Simulation summary

tetragonal CsBr$_{2}$Cl (#123)
functional: PBEsol
remark: doubtful
electron effective mass m*: 0.25 m₀

rhombohedral InGaZnO$_{4}$ (#160), under biaxial strain of +1.5% in the (0001) plane, other dimensions fixed
functional: PBE+D3(BJ)
electron effective mass m*: 0.17 m₀
experimental value: unstrained InGaZnO4 (amorphous): electron mass = 0.34 m_e

Ga4SeS3 (P3m1), +1.6% biaxial strain in the (0001) plane
functional: PBE+D3(BJ)
electron effective mass m*: 0.16 m₀

BaPbHf2O6 (Amm2)
functional: LDA
remark: doubtful
electron effective mass m*: 0.89 m₀

hexagonal InGaO$_{3}$ (#194), (0001) plane strained biaxially by +1.6%
functional: LDA
electron effective mass m*: 0.20 m₀

BiSbSeTe$_{2}$, two-dimensional crystal
functional: GLLB-SC
electron effective mass m*: 0.11 m₀

trigonal InAlN$_{2}$ (#156)
functional: r2SCAN
electron effective mass m*: 0.17 m₀

tetragonal Hf$_{2}$GeSiO$_{8}$ (#82)
functional: PBE
electron effective mass m*: 1.22 m₀

monoclinic ZrO2 (P21/c), -0.8% biaxial strain in the (100) plane
functional: PBE
electron effective mass m*: 2.09 m₀

tetragonal Pb$_{2}$SnTiO$_{6}$ (#99)
functional: LDA
electron effective mass m*: 0.49 m₀

monoclinic ZrCl$_{4}$ (#13), pressure: 3 GPa
functional: r2SCAN+D3(BJ)
electron effective mass m*: 1.89 m₀

monoclinic Ag$_{3}$PO$_{4}$ (#15)
functional: PBE
electron effective mass m*: 0.59 m₀

SnGe2SiO8 (C2/m), +0.5% biaxial strain in the (001) plane
functional: PBEsol
electron effective mass m*: 0.25 m₀

trigonal CdHgBeTe$_{3}$ (#156), uniaxially strained by +0.75% along [1$\bar{1}$00]
functional: RPBE
electron effective mass m*: 0.07 m₀

SnPbSi2O8 (Imm2)
functional: PBEsol
electron effective mass m*: 0.22 m₀

orthorhombic GeHf$_{2}$O$_{6}$ (#21), (100) plane strained biaxially by +2%
functional: PBE
electron effective mass m*: 0.67 m₀

monoclinic Hf$_{3}$ZrSe$_{8}$ (#12), (100) plane strained biaxially by +2%
functional: PBE+D3(BJ)
remark: doubtful: the gap is so narrow that the bands may be inverted
electron effective mass m*: 0.48 m₀

monoclinic Ge$_{3}$SiO$_{8}$ (#5), under biaxial strain of +2% in the (001) plane, other dimensions fixed
functional: r2SCAN
electron effective mass m*: 0.50 m₀

WMoO$_{6}$, two-dimensional crystal, uniaxially strained by +1% along a shortest lattice vector
functional: PBEsol+U
electron effective mass m*: 0.33 m₀

4H-SiC, under biaxial strain of +2% in the (0001) plane, other dimensions fixed
functional: LDA
remark: doubtful: the result may have an error that comes from the set-up or the analysis
electron effective mass m*: 0.34 m₀
experimental value: unstrained SiC (4H, P63mc): electron mass = 0.36 m_e (conductivity)

trigonal TiO$_{2}$ (#152), uniaxially strained by +1% along [11$\bar{2}$0]
functional: AM05
electron effective mass m*: 1.15 m₀
experimental value: unstrained TiO2 (anatase, I41/amd): electron mass = 1 m_e (single crystal)

orthorhombic Ba$_{3}$SnTi$_{2}$O$_{9}$ (#38)
functional: TPSS
electron effective mass m*: 1.07 m₀

Zn4GeSi3N8 (P-4)
functional: vdW-DF-C09
electron effective mass m*: 0.29 m₀

rock-salt NaH, uniaxially strained by +1.2% along [001]
functional: PBE+D3(BJ)
electron effective mass m*: 0.47 m₀

monoclinic CaVAsO$_{6}$ (#8), under biaxial strain of +1% in the (001) plane, other dimensions fixed
functional: PBEsol
remark: doubtful
electron effective mass m*: 4.58 m₀

Ga5Al3Se8 (P3m1), +2% biaxial strain in the (0001) plane
functional: PBEsol+D3(BJ)
electron effective mass m*: 0.13 m₀

orthorhombic Si$_{2}$GeO$_{6}$ (#21)
functional: PBEsol
electron effective mass m*: 0.54 m₀

LuGa2AlS6 (R3)
functional: optB88-vdW
electron effective mass m*: 0.18 m₀

tetragonal BaCaTi$_{2}$O$_{6}$ (#123), uniaxially strained by +1.6% along [110]
functional: r2SCAN
electron effective mass m*: 0.63 m₀

zinc-blende GaP (F-43m), +2% uniaxial strain along [110]
functional: PW91
electron effective mass m*: 0.33 m₀
experimental value: GaP (F-43m): electron mass = 0.25 m_e (n-type, cyclotron mass, B along [100], pulsed-field cyclotron resonance)

Al6N5P (Cm), on the lattice of Ga6N5P
functional: PBEsol
remark: doubtful: the gap is so narrow that the bands may be inverted
electron effective mass m*: 0.24 m₀

monoclinic Pb$_{7}$Bi$_{4}$Se$_{13}$ (#12), uniaxially strained by +0.5% along [100]
functional: PBEsol
electron effective mass m*: 0.14 m₀